Computed values

Calculations on the recoil ejection of Si from the surface of bare Si0.5Ge0.5(100), with buckled dimers (p(2×2)) (kick 50° from the outward normal at a random open azimuth to the Si atom, which has 3 Si-Ge bonds to the surface and lies 0.88 Å below the highest atom, 1.22 nm² cell at 0 K, one trajectory after a recoil of 7.029 eV) with r2SCAN molecular dynamics yield a Si height change z(115.31 fs) − z(0) of 3.53 angstrom and a Si height change z(148.07 fs) − z(0) of 4.01 angstrom.